DFT results

gaseous MoSCl⁻, quintet, anion of: chlorosulfidomolybdenum | ωB97X-D3(BJ) | Mo–S distance: 2.179 Å | Mo–Cl distance: 2.392 Å | Cl–Mo–S angle: 138 deg
otherwise Cl-covered Si(001) with a (2×1) reconstruction, reaction SiH4(g) → SiH3* + H* (dissociative adsorption) at the two atoms of one dimer (bare Si and bare Si), 2.36 nm² cell | rev-vdW-DF2//r²SCAN+rVV10 (remark: not checked against measurements) | precursor-state adsorption energy before reaction (negative = bound): -0.52 eV | ΔE<sub>rxn</sub> from the separated reactants to the product: -2.18 eV